Calculated properties

α-PdCl2, (110) surface, top Pd atom (originally bonded to 4 Cl) carrying 2 H (the surface has 2 Cl fewer), surface area of 1.55 nm² per cell
functional: r²SCAN+rVV10
remark: a state may be metastable
Bader net atomic charge (NAC) of Pd: 0.53 e
total Bader charge on the ligands: -0.26 e
displacement of the Pd atom away from the surface: -0.10 Å
shortest surface bond of the Pd atom: 2.28 Å
number of surface atoms still bonded to the Pd atom: 2

non-crystalline In–Ga–Zn oxide with [In]:[Ga]:[Zn] = 2:3:1, Zn atom (bonded to 4 O; 3.23 Å from the defect) at an O vacancy with one H 2.6 Å away (charge -1; as H on metal; the missing O was bonded to 3 In; the metals nearest to the vacant site are In at 1.5 Å, In at 2.0 Å, In at 2.3 Å, Ga at 3.1 Å and Zn at 3.2 Å)
functional: HSE06 on r²SCAN geometries
remark: such values missed their lab check; a learned potential made the glass; metals trap two of the electrons, and in HSE06 such forms are almost never as stable as charge +1
zinc-67 quadrupolar coupling C_Q: 27.0 MHz

non-crystalline In–Ga–Zn oxide with [In]:[Ga]:[Zn] = 2:1:3, O atom (bonded to 3 In; 3.64 Å from the defect) at interstitial H (charge -1; as a hydroxyl; nearest metals Ga at 2.3 Å, In at 2.7 Å, Zn at 2.7 Å, In at 2.9 Å and In at 3.0 Å)
functional: r2SCAN
remark: such values missed their lab check; a learned potential made the glass; the structure isn't a minimum in HSE06; it may ionize in a larger cell; metals trap two of the electrons, and in HSE06 such forms are almost never as stable as charge +1; the sign means little, as η is near 1
¹⁷O NMR quadrupolar coupling parameter C_Q: -4.20 MHz
asymmetry parameter η of the electric field gradient tensor: 0.93

TiAl3 (I4/mmm), K migration by the vacancy mechanism, on Al's site, paired with a vacancy of Al
functional: r2SCAN
magnetic moment of K at the transition state: 0 μB
relaxation volume ΔV_rel at the transition state: 17.2 Å^3
shortest K–Ti separation in the transition-state geometry: 2.82 Å
shortest K–Al separation in the transition-state geometry: 2.82 Å